Rb2PbGeO4 (space group Pmmn) was studied in r2SCAN meta-GGA, where its E_hull equals 25 meV per atom, its cohesive energy Ec equals 4.15 eV atom⁻¹, its crystallographic density Dx equals 5.54 g/cc and its formation energy E_f calculated with spin–orbit coupling (SOC) equals -1.675 eV atom⁻¹.
NdCuS2 (neodymium copper sulfide) (space group No. 14) was studied in r2SCAN meta-GGA (remark: 4f levels left out), where its E_hull equals 0.0 meV per atom and its crystallographic density Dx equals 5.66 g/cc.
Within r2SCAN+rVV10, Pb3HgI6Br2 (space group No. 12) is found to have an E_hull of 59 meV per atom, a cohesive energy Ec of 2.47 eV atom⁻¹, a crystallographic density Dx of 6.03 g/cc and a formation energy E_f calculated with spin–orbit coupling (SOC) of -0.587 eV atom⁻¹.
Within r2SCAN meta-GGA, MgAl2Si6O16 (space group No. 1) is found to have an E_hull of 90 meV per atom, a cohesive energy Ec of 6.30 eV atom⁻¹ and a crystallographic density Dx of 2.25 g/cc.